{"formula": "V3O4", "sg": "Fd-3m", "case": "biaxial ε∥ = +1.2%, (001) plane", "xc": "DFT (PBEsol)", "remark": "doubtful: the cells may be in different spin or electronic states, so their differences needn't come from the stated change", "d_min(V–first shell) [Å]": 1.923}
{"formula": "TaNbV2O10", "sg": "Pm", "case": "biaxial ε∥ = -1.2%, (100) plane", "xc": "r2SCAN meta-GGA", "remark": "doubtful: two programs disagree under PBEsol", "d_min(V–first shell) [Å]": 1.582}
{"formula": "HfVO4", "sg": "P21", "xc": "DFT (PBE)", "d_min(V–first shell) [Å]": 1.849, "distance from vanadium to the furthest atom in its first coordination sphere [Å]": 2.135}
{"formula": "VSnTe4", "sg": "P2/m", "xc": "rVV10", "d_min(V–first shell) [Å]": 2.723, "distance from vanadium to the furthest atom in its first coordination sphere [Å]": 2.762}
{"formula": "HfTiV2O8", "sg": "Imm2", "case": "+1.6% equibiaxial strain in (001), other strain components zero", "xc": "DFT-LDA", "remark": "doubtful", "d_min(V–first shell) [Å]": 1.843}
{"formula": "Hf2V2CN3", "sg": "C2/m", "xc": "r2SCAN meta-GGA", "d_min(V–first shell) [Å]": 2.006, "distance from vanadium to the furthest atom in its first coordination sphere [Å]": 2.339}
{"formula": "TaVO5", "sg": "Pm", "xc": "DFT (PBE)", "d_min(V–first shell) [Å]": 1.655, "distance from vanadium to the furthest atom in its first coordination sphere [Å]": 1.655}